Calculated properties

Formula  Space group  Case  Theory  Remark  Volume per atom [Å^3/atom]
Ti3Ni4Ge4  Immm, No. 71  -  PBEsol  -  13.5
VCu3  P63/mmc, No. 194  -  LDA  not the ground state; doubtful  11.6
Sr2RuCuZn6  C2/m, No. 12  +1% biaxial strain in the (001) plane  BEEF-vdW  -  22.2
Pt2NiAgAl8  P2/m, No. 10  -  EAM (force field)  -  15.3
Ga2SnI6  R3  -  SCAN+rVV10  -  40.1
SnIn2GeP4  Fmm2, No. 42  -  r2SCAN  -  24.0
MgHg5Te6  P3m1, No. 156  +0.5% uniaxial strain along [11-20]  r2SCAN  -  35.4
AuCu4Mg3Zn  Fmm2, No. 42  -  PET-MAD-S 1.6 (machine-learned potential)  -  14.7
BaSrCa4P2Bi2  I4mm, No. 107  -  r2SCAN  -  37.1
YScNb3C4  Cm, No. 8  -  PBEsol  -  13.2
CaMnSb2  P4/nmm, No. 129  -  SevenNet-l3i5 (machine-learned potential)  -  25.2
MnPd4Ni  P-1, No. 2  -  MACE-MPA-0 (machine-learned potential)  -  14.7
Al3CoNi  P3m1, No. 156  -  EAM (force field)  -  15.6
TiTa2CrN4  R3m, No. 160  -  HSE06  doubtful  9.9
C6H4F4Br2P2  P-1, No. 2  at 1.5 GPa  PET-OMAD-S+D3(BJ) (machine-learned potential)  -  13.4
Sc2GaF9  P-3m1, No. 164  -  HSE06  -  15.5